First-principles data

HSE06 predicts that hexagonal intermetallic MoIr3 [P6_3/mmc] (+0.75% isotropic strain within the (0001) plane) has a lowest optical phonon at the zone centre (negative if imaginary) of 101.0 cm⁻¹.
r²SCAN predicts that trigonal GaB2P3 [P3m1] (+0.8% isotropic strain within the (0001) plane) has a lattice constant a of 3.439 Å, a lattice constant c of 8.504 Å, a density of 3.514 g/cm³, a mean distance to the nearest neighbour of 2.026 Å, a shortest distance from Ga to its first shell of neighbours of 2.225 Å and a longest distance from Ga to its first shell of neighbours of 2.333 Å.